Relaxed structures from a DFT study of Co on Ga's site in Ga3AlP4 (P-43m)

They can include metastable forms and reference structures, such as a clean host or a free molecule. Learned potentials proposed many of the starting structures, and made any amorphous part.

A periodic cell (Al6CoGa17P24, atomic moments summing to 1.7 μB), relaxed in r2SCAN with forces of up to 0.27 eV/Å left:
48
Lattice="-5.4595 -5.4595 5.4595 -5.4595 5.4595 5.4595 -5.4595 0 -10.9189" pbc="T T T"
P -6.817 -1.341 -9.549
Ga -8.157 0.065 -8.193
P -6.787 1.512 -6.864
P -9.517 -1.345 -6.836
P -9.576 4.111 -6.794
Ga -8.159 -2.728 -5.485
Al -5.45 0.062 -5.492
Al -10.92 -5.398 -5.43
Al -10.914 -0.056 -5.433
Ga -8.217 2.738 -5.435
P -9.589 -3.956 -4.052
P -6.802 -1.348 -4.128
P -9.567 1.341 -4.083
P -12.243 -1.5 -4.049
Co -10.916 -2.729 -2.729
Ga -13.622 -0.057 -2.724
Ga -8.214 -0.06 -2.738
Ga -2.727 -0.006 -2.73
Ga -10.918 2.736 -2.729
Ga -5.481 2.726 -2.727
P -6.806 -4.084 -1.36
P -9.601 -1.496 -1.401
P -4.088 -1.37 -1.361
P -12.267 1.342 -1.376
P -6.85 1.337 -1.377
P -9.555 4.118 -1.372
Ga -8.173 -2.738 0.014
Al -10.92 -0.053 -0.021
Al -5.464 -0.001 -0.003
Ga -8.193 2.729 -0.013
P -9.548 1.341 1.34
P -9.55 -4.086 1.376
P -6.814 -1.367 1.367
P -12.313 -1.349 1.38
P -4.108 1.373 1.359
P -6.826 4.087 1.365
Ga -5.432 -2.728 2.727
Ga -8.188 -0.009 2.731
Ga -13.67 0.062 2.729
Ga -10.903 2.729 2.71
Ga -5.468 2.725 2.749
P -6.821 -4.085 4.082
P -9.563 -1.368 4.095
P -6.823 1.338 4.122
Ga -8.2 -2.74 5.442
Al -10.913 0.001 5.464
Ga -8.182 2.728 5.472
P -9.526 1.341 6.837

A periodic cell (Al6CoGa17P24, atomic moments summing to 3.2 μB), relaxed in r2SCAN with forces of up to 0.20 eV/Å left:
48
Lattice="-5.4595 -5.4595 5.4595 -5.4595 5.4595 5.4595 -5.4595 0 -10.9189" pbc="T T T"
Ga -8.177 0.003 -8.196
P -6.804 1.424 -6.887
Ga -8.192 -2.724 -5.461
Al -5.461 0.029 -5.483
Ga -8.182 2.735 -5.46
Al -10.912 -5.43 -5.435
Al -10.914 -0.026 -5.433
P -6.82 -1.35 -4.11
P -9.55 1.365 -4.097
P -4.092 1.363 -4.092
P -9.573 -4.031 -4.029
P -12.257 -1.418 -4.03
Co -10.916 -2.731 -2.726
Ga -13.646 -0.002 -2.729
Ga -8.187 -0.001 -2.733
Ga -2.727 -0.008 -2.73
Ga -10.917 2.731 -2.73
Ga -5.456 2.727 -2.726
P -6.818 -4.089 -1.367
P -9.576 -1.413 -1.425
P -4.095 -1.371 -1.366
P -15.016 -1.35 -1.35
P -12.285 1.366 -1.362
P -6.823 1.365 -1.361
P -9.556 4.094 -1.357
Ga -8.196 -2.732 -0.009
Al -10.922 -0.025 -0.024
Al -5.455 0.003 -0.001
Ga -8.19 2.724 0.004
P -12.283 -1.36 1.373
P -6.825 -1.362 1.356
P -9.553 1.345 1.353
P -4.094 1.37 1.369
P -6.82 4.088 1.367
Ga -5.459 -2.733 2.724
Ga -13.656 0.005 2.736
Ga -8.187 -0.007 2.73
Ga -10.916 2.727 2.713
Ga -5.458 2.726 2.746
P -6.821 -4.096 4.091
P -9.549 -1.363 4.103
P -4.093 -1.36 4.089
P -6.819 1.343 4.108
Ga -8.177 -2.732 5.466
Al -10.919 0.002 5.461
Ga -8.184 2.723 5.454
P -9.55 1.365 6.82
P -6.818 4.093 6.817

A periodic cell (Al6CoGa17P24, charge +2), relaxed in r2SCAN with forces of up to 0.11 eV/Å left:
48
Lattice="-5.4595 -5.4595 5.4595 -5.4595 5.4595 5.4595 -5.4595 0 -10.9189" pbc="T T T"
P -6.744 1.481 -6.928
Ga -8.19 -2.673 -5.465
Al -10.881 -0.01 -5.452
Al -5.412 0.033 -5.485
Ga -8.184 2.783 -5.455
P -6.811 -1.341 -4.119
P -9.541 1.371 -4.108
P -9.646 -3.965 -3.977
P -12.18 -1.477 -3.978
Ga -8.182 0.003 -2.777
Co -10.924 -2.724 -2.721
Ga -13.646 -0.003 -2.681
Ga -2.726 -0.017 -2.733
Ga -10.917 2.738 -2.729
Ga -5.462 2.723 -2.711
P -9.653 -1.477 -1.48
P -4.088 -1.373 -1.367
P -6.844 1.343 -1.367
P -9.551 4.088 -1.361
P -15.027 -1.339 -1.336
P -12.293 1.375 -1.348
Ga -8.182 -2.773 -0.005
Al -10.954 -0.011 -0.009
Al -5.462 -0.013 -0.01
Al -0.046 0.034 0.026
Ga -8.181 2.714 0.006
P -6.838 -1.37 1.344
P -9.542 1.331 1.344
P -9.553 -4.085 1.375
P -12.293 -1.344 1.385
P -4.111 1.371 1.37
P -6.822 4.083 1.366
Ga -5.448 -2.739 2.707
Ga -8.187 -0.02 2.729
Ga -2.709 0.018 2.679
Ga -10.897 2.727 2.703
Ga -13.663 0.02 2.78
Ga -5.474 2.727 2.754
P -6.82 -4.084 4.082
P -9.537 -1.369 4.114
P -4.084 -1.346 4.078
P -6.827 1.331 4.114
P -12.26 1.372 4.087
Ga -8.192 2.712 5.449
Ga -8.188 -2.772 5.461
Al -10.913 -0.012 5.469
P -9.527 1.339 6.825
P -6.825 4.086 6.821

A periodic cell (Al6CoGa17P24, charge +2, atomic moments summing to 1.6 μB), relaxed in r2SCAN with forces of up to 0.25 eV/Å left:
48
Lattice="-5.4595 -5.4595 5.4595 -5.4595 5.4595 5.4595 -5.4595 0 -10.9189" pbc="T T T"
P -6.818 -1.354 -9.541
P -6.804 1.538 -6.891
P -9.54 -1.347 -6.828
Ga -8.151 -2.706 -5.486
Al -5.426 0.048 -5.506
Al -10.943 -5.41 -5.414
Al -10.893 -0.044 -5.414
Ga -8.223 2.756 -5.435
P -6.801 -1.328 -4.139
P -9.557 1.368 -4.092
P -9.565 -3.931 -4.022
P -12.203 -1.477 -3.956
Ga -8.194 -0.023 -2.772
Co -10.917 -2.795 -2.733
Ga -13.644 -0.021 -2.691
Ga -2.725 -0.014 -2.728
Ga -10.916 2.73 -2.729
Ga -5.458 2.717 -2.716
P -9.645 -1.478 -1.494
P -4.084 -1.372 -1.365
P -6.845 1.343 -1.375
P -12.278 1.369 -1.368
P -9.552 4.106 -1.378
P -15.038 -1.328 -1.323
Ga -8.192 -2.755 -0.029
Al -10.943 -0.044 -0.042
Al -5.464 -0.008 -0.006
Ga -8.192 2.718 -0.01
P -6.838 -1.37 1.339
P -9.546 1.325 1.331
P -9.549 -4.077 1.361
P -12.291 -1.35 1.373
P -4.113 1.379 1.38
P -6.828 4.085 1.367
Ga -5.453 -2.736 2.715
Ga -8.189 -0.022 2.731
Ga -2.731 0.014 2.704
Ga -10.892 2.731 2.694
Ga -13.636 0.012 2.75
Ga -5.481 2.727 2.765
P -6.821 -4.073 4.099
P -9.54 -1.37 4.12
P -6.828 1.323 4.127
P -12.258 1.383 4.079
Ga -8.182 -2.754 5.486
Al -10.915 -0.006 5.466
Ga -8.182 2.718 5.469
P -9.531 1.347 6.835

A periodic cell (Al6CoGa17P24, charge -2, atomic moments summing to 1.8 μB), relaxed in r2SCAN:
48
Lattice="-5.4595 -5.4595 5.4595 -5.4595 5.4595 5.4595 -5.4595 0 -10.9189" pbc="T T T"
P -6.813 -1.335 -9.55
Ga -8.163 0.029 -8.126
P -9.555 -1.367 -6.807
P -6.807 1.429 -6.833
Ga -8.184 -2.769 -5.462
Al -5.515 0.029 -5.474
Ga -8.19 2.687 -5.459
Al -10.954 -0.04 -5.413
P -9.558 -4.043 -4.094
P -6.833 -1.368 -4.09
P -9.569 1.351 -4.077
P -12.193 -1.438 -4.011
Co -10.909 -2.84 -2.737
Ga -5.477 -2.733 -2.726
Ga -8.234 -0.046 -2.683
Ga -2.729 0.02 -2.729
Ga -10.916 2.725 -2.729
P -6.848 -4.096 -1.363
P -15.002 -1.372 -1.371
P -9.644 -1.437 -1.444
P -4.095 -1.357 -1.362
P -12.265 1.353 -1.382
P -6.82 1.37 -1.37
P -9.561 4.126 -1.365
Ga -8.233 -2.668 -0.047
Al -16.322 0.024 0.013
Al -10.881 -0.037 -0.043
Al -5.457 0.017 0.013
Ga -8.196 2.743 -0.015
P -9.549 -4.094 1.345
P -12.274 -1.371 1.348
P -6.825 -1.361 1.368
P -9.56 1.375 1.361
P -4.068 1.365 1.364
P -6.822 4.103 1.363
Ga -10.914 -2.729 2.714
Ga -5.458 -2.727 2.746
Ga -13.666 0.022 2.668
Ga -8.188 0.016 2.73
Ga -5.441 2.725 2.726
P -6.824 -4.093 4.114
P -9.55 -1.36 4.095
P -6.815 1.373 4.102
Al -10.919 0.018 5.45
Ga -8.141 -2.668 5.506
Ga -8.179 2.744 5.474
P -9.555 1.372 6.829
Ga -8.142 -0.044 8.144

A periodic cell (Al6CoGa17P24, charge -4), relaxed in r2SCAN:
48
Lattice="-5.4595 -5.4595 5.4595 -5.4595 5.4595 5.4595 -5.4595 0 -10.9189" pbc="T T T"
P -6.808 -1.338 -9.532
Ga -8.122 0.054 -8.074
P -6.667 1.492 -6.942
P -9.543 -1.371 -6.784
Al -5.526 0.047 -5.5
Ga -8.112 2.633 -5.522
Al -10.834 -5.413 -5.401
Ga -8.242 -2.826 -5.385
Al -10.947 -0.062 -5.373
P -6.838 -1.362 -4.098
P -9.538 1.35 -4.083
P -9.684 -3.971 -3.964
P -12.13 -1.495 -3.965
Ga -13.559 -0.07 -2.791
Co -10.905 -2.73 -2.725
Ga -5.485 -2.716 -2.73
Ga -8.257 -0.075 -2.655
Ga -2.722 0.033 -2.721
Ga -10.91 2.702 -2.723
P -9.684 -1.498 -1.477
P -6.843 -4.085 -1.362
P -4.099 -1.341 -1.353
P -12.274 1.35 -1.362
P -6.814 1.388 -1.362
P -9.553 4.119 -1.368
P -14.977 -1.359 -1.344
Ga -8.249 -2.648 -0.056
Al -10.867 -0.063 -0.068
Al -5.449 0.045 0.032
Ga -8.189 2.762 -0.006
P -12.273 -1.375 1.341
P -9.55 -4.088 1.357
P -6.817 -1.335 1.385
P -9.562 1.381 1.357
P -4.055 1.377 1.382
P -6.803 4.117 1.373
Ga -13.695 0.05 2.633
Ga -10.909 -2.702 2.718
Ga -8.182 0.049 2.739
Ga -5.448 -2.702 2.759
Ga -5.414 2.745 2.751
P -6.809 -4.089 4.118
P -9.541 -1.337 4.098
P -6.797 1.381 4.12
Al -10.911 0.042 5.449
Ga -8.104 -2.648 5.533
Ga -8.169 2.763 5.482
P -9.545 1.388 6.836

A periodic cell (Al6CoGa17P24, charge -3, atomic moments summing to 1 μB), relaxed in r2SCAN with forces of up to 0.32 eV/Å left:
48
Lattice="-5.4595 -5.4595 5.4595 -5.4595 5.4595 5.4595 -5.4595 0 -10.9189" pbc="T T T"
P -6.817 -1.346 -9.544
Ga -8.143 0.04 -8.105
P -6.722 1.481 -6.934
P -9.549 -1.375 -6.807
Al -5.52 0.052 -5.505
Ga -8.139 2.655 -5.504
Al -10.862 -5.431 -5.428
Ga -8.225 -2.801 -5.419
Al -10.937 -0.071 -5.381
P -6.834 -1.355 -4.11
P -9.546 1.354 -4.085
P -9.655 -4.001 -4.031
P -12.128 -1.509 -3.961
Ga -13.569 -0.081 -2.781
Co -10.843 -2.769 -2.679
Ga -5.474 -2.707 -2.735
Ga -8.228 -0.047 -2.68
Ga -2.731 0.027 -2.73
Ga -10.915 2.711 -2.73
P -6.838 -4.082 -1.372
P -14.996 -1.369 -1.354
P -9.643 -1.43 -1.444
P -4.096 -1.346 -1.354
P -12.278 1.353 -1.373
P -6.816 1.389 -1.366
P -9.558 4.119 -1.37
Ga -8.236 -2.666 -0.052
Al -10.88 -0.034 -0.048
Al -5.459 0.032 0.019
Ga -8.192 2.757 -0.009
P -12.282 -1.359 1.346
P -9.558 -4.081 1.351
P -6.822 -1.355 1.37
P -9.559 1.383 1.362
P -4.072 1.365 1.372
P -6.814 4.11 1.369
Ga -10.913 -2.697 2.724
Ga -5.454 -2.727 2.749
Ga -13.692 0.047 2.651
Ga -8.182 0.033 2.734
Ga -5.43 2.729 2.744
P -6.826 -4.095 4.111
P -9.535 -1.345 4.106
P -6.8 1.359 4.121
Al -10.916 0.031 5.449
Ga -8.117 -2.664 5.531
Ga -8.173 2.743 5.475
P -9.539 1.365 6.834

A periodic cell (Al6CoGa17P24, charge -1, atomic moments summing to 2.5 μB), relaxed in r2SCAN with forces of up to 0.23 eV/Å left:
48
Lattice="-5.4595 -5.4595 5.4595 -5.4595 5.4595 5.4595 -5.4595 0 -10.9189" pbc="T T T"
Ga -8.161 0.017 -8.165
P -6.771 1.413 -6.873
P -9.548 -1.362 -6.822
Al -5.479 0.019 -5.478
Ga -8.166 2.705 -5.478
Al -10.895 -5.44 -5.439
Ga -8.208 -2.754 -5.442
Al -10.926 -0.02 -5.437
P -6.825 -1.363 -4.101
P -9.549 1.363 -4.096
P -9.604 -4.044 -4.044
P -12.228 -1.41 -4.047
Co -10.918 -2.725 -2.728
Ga -5.466 -2.732 -2.735
Ga -13.623 -0.025 -2.744
Ga -8.211 -0.025 -2.717
Ga -2.729 0.005 -2.729
Ga -10.916 2.728 -2.729
Ga -5.46 2.729 -2.735
P -6.831 -4.092 -1.363
P -15.009 -1.363 -1.358
P -9.607 -1.408 -1.412
P -4.097 -1.363 -1.364
P -12.284 1.364 -1.364
P -6.825 1.36 -1.367
P -9.551 4.098 -1.36
Ga -8.213 -2.705 -0.023
Al -10.908 -0.019 -0.021
Al -5.456 0.009 0.006
Ga -8.187 2.727 -0.001
P -9.551 -4.095 1.36
P -12.286 -1.362 1.363
P -6.822 -1.365 1.361
P -9.553 1.359 1.361
P -4.082 1.367 1.365
P -6.819 4.096 1.366
Ga -5.454 -2.731 2.735
Ga -13.671 0.019 2.705
Ga -8.187 -0.002 2.729
Ga -5.449 2.728 2.735
P -6.822 -4.096 4.099
P -9.551 -1.364 4.098
P -6.82 1.359 4.099
Ga -8.16 -2.706 5.481
Al -10.919 0.008 5.455
Ga -8.187 2.728 5.46
P -9.549 1.36 6.826
P -6.822 4.097 6.82

A periodic cell (Al6CoGa17P24, charge +1, atomic moments summing to 0.9 μB), relaxed in r2SCAN with forces of up to 0.22 eV/Å left:
48
Lattice="-5.4595 -5.4595 5.4595 -5.4595 5.4595 5.4595 -5.4595 0 -10.9189" pbc="T T T"
P -6.804 1.519 -6.886
P -9.537 -1.349 -6.838
Ga -8.16 -2.705 -5.491
Al -5.438 0.063 -5.501
Al -10.937 -5.401 -5.426
Al -10.892 -0.037 -5.43
Ga -8.216 2.76 -5.435
P -6.806 -1.336 -4.14
P -9.564 1.37 -4.095
P -9.575 -3.949 -4.037
P -12.192 -1.476 -3.967
Ga -8.202 -0.023 -2.776
Co -10.919 -2.786 -2.737
Ga -13.64 -0.02 -2.696
Ga -2.727 -0.004 -2.734
Ga -5.467 2.724 -2.718
Ga -10.919 2.75 -2.733
P -9.661 -1.475 -1.492
P -4.09 -1.369 -1.371
P -6.856 1.343 -1.379
P -12.276 1.372 -1.374
P -9.552 4.121 -1.376
P -15.034 -1.336 -1.328
Ga -8.197 -2.757 -0.029
Al -10.949 -0.034 -0.034
Al -5.468 -0.002 -0.016
Ga -8.193 2.729 -0.009
P -6.843 -1.365 1.335
P -9.55 1.331 1.33
P -9.552 -4.08 1.366
P -12.297 -1.35 1.376
P -1.366 -1.343 1.368
P -4.12 1.373 1.365
P -6.825 4.089 1.365
Ga -5.451 -2.728 2.709
Ga -13.649 0.041 2.741
Ga -8.191 -0.013 2.728
Ga -2.722 0.043 2.707
Ga -10.901 2.736 2.691
Ga -5.471 2.734 2.757
P -6.82 -4.079 4.087
P -9.542 -1.368 4.116
P -6.823 1.33 4.121
P -12.258 1.378 4.083
Ga -8.181 -2.759 5.477
Al -10.913 0.001 5.467
Ga -8.185 2.726 5.458
P -9.527 1.348 6.831

A periodic cell (Al6CoGa17P24, charge +1, atomic moments summing to 2.4 μB), relaxed in r2SCAN with forces of up to 0.23 eV/Å left:
48
Lattice="-5.4595 -5.4595 5.4595 -5.4595 5.4595 5.4595 -5.4595 0 -10.9189" pbc="T T T"
P -6.812 -1.352 -9.548
P -6.787 1.533 -6.856
P -9.521 -1.335 -6.831
P -9.578 4.116 -6.797
Ga -8.147 -2.707 -5.493
Al -5.435 0.05 -5.489
Al -10.932 -5.41 -5.434
Al -10.907 -0.046 -5.426
Ga -8.227 2.756 -5.427
P -9.586 -3.934 -4.06
P -12.251 -1.505 -4.052
P -6.8 -1.34 -4.126
P -9.559 1.347 -4.082
Co -10.915 -2.738 -2.731
Ga -8.206 -0.051 -2.745
Ga -13.632 -0.047 -2.719
Ga -2.725 -0.016 -2.729
Ga -10.918 2.727 -2.729
Ga -5.486 2.723 -2.724
P -6.807 -4.073 -1.368
P -9.598 -1.501 -1.393
P -4.085 -1.373 -1.36
P -12.275 1.349 -1.376
P -6.846 1.334 -1.365
P -9.558 4.107 -1.374
Ga -8.161 -2.74 0.025
Al -10.929 -0.044 -0.026
Al -5.458 -0.01 0.003
Ga -8.195 2.72 -0.01
P -9.548 1.333 1.339
P -9.552 -4.078 1.376
P -6.81 -1.367 1.372
P -12.309 -1.341 1.378
P -4.105 1.382 1.367
P -6.827 4.084 1.362
Ga -5.424 -2.728 2.724
Ga -13.662 0.043 2.747
Ga -8.19 -0.014 2.731
Ga -2.704 0.044 2.706
Ga -10.895 2.73 2.706
Ga -5.478 2.723 2.751
P -6.818 -4.076 4.082
P -9.567 -1.368 4.09
P -6.826 1.33 4.122
Ga -8.212 -2.743 5.431
Al -10.92 -0.006 5.456
Ga -8.179 2.72 5.469
P -9.531 1.338 6.826

A periodic cell (Al6CoGa17P24, charge +1, atomic moments summing to 3.8 μB), relaxed in r2SCAN with forces of up to 0.19 eV/Å left:
48
Lattice="-5.4595 -5.4595 5.4595 -5.4595 5.4595 5.4595 -5.4595 0 -10.9189" pbc="T T T"
P -6.766 1.429 -6.882
P -9.552 -1.363 -6.825
Ga -8.182 -2.719 -5.462
Al -5.439 0.009 -5.469
Ga -8.19 2.742 -5.46
Al -10.905 -0.011 -5.446
P -6.816 -1.355 -4.107
P -9.544 1.361 -4.096
P -12.28 4.089 -4.095
P -9.612 -4.025 -4.03
P -12.237 -1.412 -4.038
Co -10.919 -2.73 -2.727
Ga -13.651 -0.007 -2.722
Ga -8.183 -0.007 -2.739
Ga -2.726 -0.011 -2.73
Ga -10.916 2.727 -2.732
Ga -5.46 2.724 -2.719
P -6.818 -4.084 -1.375
P -15.021 -1.353 -1.352
P -9.598 -1.408 -1.417
P -4.094 -1.365 -1.365
P -12.289 1.364 -1.363
P -6.827 1.359 -1.358
P -9.553 4.088 -1.365
Ga -8.186 -2.734 -0.005
Al -10.928 -0.009 -0.011
Al -5.456 0 0.002
Al -0.014 0.013 0.011
Ga -8.185 2.721 0.007
P -9.552 -4.083 1.367
P -12.283 -1.362 1.369
P -6.824 -1.36 1.359
P -9.55 1.35 1.356
P -4.093 1.374 1.375
P -6.819 4.093 1.366
Ga -5.453 -2.734 2.718
Ga -13.649 -0.003 2.743
Ga -8.188 -0.005 2.73
Ga -2.725 -0.006 2.715
Ga -10.908 2.728 2.716
Ga -5.465 2.726 2.742
P -6.82 -4.082 4.091
P -9.55 -1.359 4.101
P -6.822 1.348 4.105
Ga -8.188 -2.735 5.46
Al -10.921 0 5.458
Ga -8.19 2.721 5.451
P -9.547 1.359 6.818

A periodic cell (Al12CoGa35P48, atomic moments summing to 1.8 μB), relaxed in r2SCAN with forces of up to 0.13 eV/Å left:
96
Lattice="5.4595 10.9189 5.4595 5.4595 5.4595 -10.9189 -5.4595 10.9189 -5.4595" pbc="T T T"
P 1.283 17.751 -14.947
Ga -0.002 13.65 -13.65
Ga 2.712 16.396 -13.656
Ga 2.729 10.923 -13.648
P 1.369 15.007 -12.286
P 4.089 17.747 -12.282
P 4.088 23.194 -12.282
Al 5.459 5.464 -10.913
Ga 2.759 8.221 -10.899
Al 0.003 10.919 -10.921
Al 5.444 10.908 -10.897
Ga 2.731 13.645 -10.918
Al 0.012 16.39 -10.932
Al 5.455 16.385 -10.919
Ga 2.707 19.132 -10.938
Al 5.455 21.835 -10.916
P 6.818 12.283 -9.553
P -1.368 15.022 -9.558
P 4.094 15.016 -9.554
P 1.367 17.748 -9.554
P 4.09 20.471 -9.557
P 4.151 9.505 -9.493
P 1.365 12.278 -9.55
Ga 2.754 5.483 -8.198
Ga 0.006 8.191 -8.191
Co 5.468 8.191 -8.188
Ga -2.732 10.924 -8.19
Ga 2.76 10.911 -8.206
Ga 8.158 10.904 -8.174
Ga -0.004 13.653 -8.186
Ga 5.461 13.65 -8.187
Ga 2.727 16.383 -8.188
Ga 5.46 19.115 -8.187
Ga 2.73 21.839 -8.194
P 4.176 6.848 -6.892
P 6.76 9.506 -6.863
P 1.372 9.565 -6.835
P -1.389 12.293 -6.806
P 4.1 12.286 -6.822
P 1.361 15.016 -6.822
P 6.826 15.018 -6.824
P 4.098 17.745 -6.823
P 9.553 17.748 -6.822
P 1.363 20.474 -6.826
P 6.831 20.475 -6.822
P 4.095 23.202 -6.825
Ga 2.733 2.737 -5.466
Al 0.007 5.469 -5.466
Ga -2.733 8.196 -5.459
Ga 2.778 8.203 -5.506
Al 0 10.923 -5.462
Al 5.479 10.914 -5.475
Ga 2.731 13.649 -5.46
Ga 8.189 13.644 -5.461
Al -0.009 16.376 -5.452
Al 5.467 16.384 -5.456
Ga 2.729 19.11 -5.458
Ga -2.776 13.649 -5.419
P 1.388 6.838 -4.12
P -1.366 9.561 -4.097
P 4.101 9.563 -4.099
P 1.363 12.288 -4.096
P 6.822 12.287 -4.096
P -1.381 15.016 -4.086
P 4.095 15.019 -4.097
P 9.551 15.01 -4.1
P 1.36 17.746 -4.094
P 6.832 17.755 -4.102
P 4.095 20.477 -4.093
Ga -0.002 2.732 -2.729
Ga 2.728 5.466 -2.732
Ga 0.008 8.197 -2.737
Ga 5.458 8.189 -2.732
Ga 2.734 10.925 -2.733
Ga -0.007 13.649 -2.728
Ga 5.464 13.656 -2.733
Ga 2.73 16.382 -2.728
Ga -0.009 19.108 -2.729
P 1.355 4.1 -1.361
P -1.357 6.819 -1.366
P 4.091 6.825 -1.36
P 1.364 9.56 -1.366
P 4.099 12.29 -1.363
P 1.363 15.018 -1.368
P 6.834 15.028 -1.37
P 4.095 17.751 -1.366
P 1.362 20.477 -1.368
Ga 2.726 8.191 0.002
Al 5.463 10.92 -0.002
Ga 2.732 13.656 0
P 4.092 9.558 1.364
P 1.365 12.29 1.362
P 6.823 12.292 1.36
P 4.1 15.023 1.362
P 1.363 17.745 1.361
Ga 2.731 10.925 2.732

A periodic cell (Al12CoGa35P48, charge -2, atomic moments summing to 1.8 μB), relaxed in r2SCAN with forces of up to 0.11 eV/Å left:
96
Lattice="5.4595 10.9189 5.4595 5.4595 5.4595 -10.9189 -5.4595 10.9189 -5.4595" pbc="T T T"
Ga 2.727 10.92 -13.638
Ga 0 13.666 -13.649
P 4.096 12.276 -12.267
P 1.358 15.033 -12.287
P 4.077 17.745 -12.284
P 4.086 23.2 -12.283
Al -0.054 16.422 -10.966
Ga 2.68 19.16 -10.964
Ga 2.78 8.237 -10.864
Al 0.009 10.919 -10.919
Al 5.412 10.862 -10.87
Ga 2.713 13.651 -10.93
Al 5.44 16.381 -10.929
Al 5.45 21.838 -10.917
P 1.363 12.286 -9.557
P 6.812 12.266 -9.554
P -1.364 15.019 -9.558
P 4.087 15.014 -9.556
P 1.354 17.745 -9.578
P 6.813 17.736 -9.557
P 4.089 20.472 -9.557
P 6.818 23.201 -9.554
P 4.173 9.474 -9.455
Co 5.535 8.109 -8.243
Ga 0.021 8.182 -8.189
Ga -2.724 10.917 -8.188
Ga 2.768 10.875 -8.236
Ga -0.001 13.64 -8.205
Ga 5.455 13.635 -8.189
Ga 2.715 16.39 -8.203
Ga 8.198 16.391 -8.177
Ga 5.459 19.118 -8.187
Ga 2.728 21.844 -8.196
Ga 2.777 5.508 -8.127
Ga 8.138 10.871 -8.138
P 4.166 6.925 -6.889
P 6.729 9.494 -6.884
P 1.379 9.549 -6.824
P -1.348 12.281 -6.831
P 4.094 12.269 -6.826
P 1.362 15.011 -6.832
P 6.824 15.015 -6.828
P 4.1 17.735 -6.825
P 9.558 17.739 -6.803
P 1.361 20.47 -6.83
P 6.828 20.468 -6.818
P 4.1 23.201 -6.825
Ga 2.73 2.732 -5.46
Ga 2.759 8.134 -5.491
Ga -2.729 8.188 -5.458
Al 0.007 10.898 -5.472
Al 5.487 10.88 -5.491
Ga 2.735 13.634 -5.473
Al -0.016 16.355 -5.458
Ga 2.731 19.102 -5.463
Al 0.003 5.455 -5.447
Al -5.425 10.922 -5.446
Ga -2.747 13.605 -5.445
Ga 8.198 13.658 -5.445
Al 5.475 16.382 -5.448
P 1.36 6.819 -4.083
P -1.35 9.538 -4.093
P 4.088 9.549 -4.105
P -4.098 12.27 -4.109
P 1.362 12.278 -4.099
P 6.813 12.285 -4.102
P -1.382 15.009 -4.091
P 4.093 15.011 -4.099
P 9.553 15.033 -4.089
P 1.354 17.734 -4.11
P 6.841 17.738 -4.094
P 4.097 20.467 -4.098
Ga -2.746 10.932 -2.77
Ga -0.004 2.72 -2.713
Ga 2.716 5.444 -2.722
Ga -0.004 8.166 -2.723
Ga 5.452 8.18 -2.745
Ga 2.733 10.903 -2.736
Ga -0.015 13.639 -2.733
Ga 5.47 13.649 -2.727
Ga 2.73 16.378 -2.734
Ga -0.006 19.093 -2.73
P 1.36 4.087 -1.353
P 4.093 6.819 -1.361
P 1.357 9.551 -1.361
P 4.093 12.282 -1.367
P 1.36 15.014 -1.369
P 6.82 15.02 -1.362
P 4.097 17.738 -1.364
P 1.363 20.458 -1.384
Ga 2.714 8.172 0.01
Al 5.457 10.912 0
Ga 2.724 13.643 0.002
P 4.089 9.552 1.363
P 6.82 12.282 1.36
P 4.09 15.008 1.367

A periodic cell (Al12CoGa35P48, charge -1, atomic moments summing to 2.5 μB), relaxed in r2SCAN:
96
Lattice="5.4595 10.9189 5.4595 5.4595 5.4595 -10.9189 -5.4595 10.9189 -5.4595" pbc="T T T"
P 1.325 17.783 -14.979
Ga 2.731 10.923 -13.644
Ga 0 13.656 -13.648
P 1.364 15.025 -12.289
P 4.089 17.746 -12.283
P 4.091 23.202 -12.283
Ga 2.756 8.218 -10.893
Al 0.006 10.918 -10.918
Al 5.439 10.89 -10.894
Ga 2.722 13.65 -10.927
Al -0.023 16.395 -10.94
Al 5.451 16.379 -10.925
Ga 2.707 19.137 -10.944
Al 5.455 21.838 -10.917
P 1.368 12.282 -9.555
P 6.819 12.279 -9.556
P -1.364 15.016 -9.553
P 4.09 15.016 -9.557
P 1.361 17.747 -9.567
P 6.818 17.741 -9.557
P 4.093 20.474 -9.555
P 4.142 9.51 -9.506
Ga 2.751 5.487 -8.162
Ga 0.007 8.187 -8.189
Co 5.462 8.175 -8.187
Ga -2.727 10.921 -8.185
Ga 2.755 10.896 -8.212
Ga 8.165 10.897 -8.165
Ga -0.001 13.644 -8.193
Ga 5.458 13.645 -8.19
Ga 2.723 16.385 -8.196
Ga 8.194 16.386 -8.182
Ga 5.461 19.113 -8.187
Ga 2.73 21.842 -8.193
P 4.136 6.863 -6.859
P 6.78 9.513 -6.871
P 1.372 9.553 -6.828
P -1.362 12.285 -6.82
P 4.098 12.278 -6.824
P 1.364 15.015 -6.828
P 6.825 15.015 -6.826
P 4.099 17.74 -6.824
P 9.558 17.743 -6.813
P 1.364 20.474 -6.827
P 6.827 20.475 -6.823
P 4.097 23.202 -6.822
Ga 2.731 2.732 -5.459
Al 0.004 5.457 -5.455
Ga -2.728 8.192 -5.458
Ga 2.752 8.164 -5.482
Al 0.004 10.909 -5.466
Al 5.48 10.891 -5.485
Ga 2.733 13.643 -5.466
Ga 8.196 13.654 -5.452
Al -0.007 16.368 -5.457
Al 5.468 16.381 -5.454
Ga 2.731 19.106 -5.461
Al -5.435 10.937 -5.436
Ga -2.751 13.625 -5.437
P 1.365 6.825 -4.096
P -1.363 9.556 -4.095
P 4.094 9.554 -4.102
P 1.362 12.284 -4.1
P 6.818 12.282 -4.106
P -1.373 15.015 -4.094
P 4.094 15.014 -4.097
P 9.554 15.026 -4.091
P 1.359 17.744 -4.1
P 6.829 17.746 -4.097
P 4.093 20.474 -4.096
Ga -2.749 10.944 -2.756
Ga -0.001 2.726 -2.722
Ga 2.724 5.454 -2.727
Ga -0.003 8.184 -2.731
Ga 5.457 8.185 -2.736
Ga 2.731 10.914 -2.735
Ga -0.007 13.646 -2.731
Ga 5.464 13.646 -2.732
Ga 2.73 16.38 -2.731
Ga -0.003 19.107 -2.725
P 1.363 4.093 -1.36
P -1.358 6.82 -1.356
P 4.095 6.823 -1.361
P 1.362 9.555 -1.367
P 4.095 12.283 -1.366
P 1.363 15.017 -1.366
P 6.822 15.016 -1.367
P 4.096 17.742 -1.363
P 1.363 20.475 -1.367
Ga 2.723 8.184 0.004
Al 5.459 10.916 0
Ga 2.728 13.646 0.001
P 4.092 9.556 1.365
P 6.822 12.284 1.361
P 4.092 15.014 1.365
P 1.362 17.744 1.363
